crystal; system; functional; EA [eV]
InS; sheet; HSE06@PBE; 4.14